[r2SCAN+rVV10] a shorted capacitor of wurtzite Al0.67Sc0.33N (0001) between Ru(0001) electrodes, 8 cation planes thick, ordered alloy with zigzag chains of the rarer cation, hcp Ru strained to fit the film, abrupt single-domain model, with 1 N added for each outermost cation at its top interface, at the bottom electrode (remark: this method missed its lab check; includes any change in the interface's bonding): ferroelectric modulation of the electron barrier height (polarisation away from minus towards the electrode) = -0.04 eV, effective screening length of the electrodes = -0.002 Å